DFT results

At the r2SCAN+rVV10 with HSE06 band edges level, Oᵢ in α-V₂O₅ (#59) (in the growth that favours it most) (remark: further charges may be stable) shows a formation energy ΔEf with the Fermi level at the center of the bandgap of 1.85 eV.
At the r2SCAN with HSE06 band edges level, Cd_Zn in CdZn₄S₅ (#156) (site 1b at 1/3 2/3 0.1, in the growth that favours it most) shows a formation energy ΔEf with the Fermi level at the center of the bandgap of 0.06 eV.